Simulation summary

Q: What does BEEF-vdW give for HfZr3O8 in P1, no. 1?
A: The electron effective mass is 1.70 m0.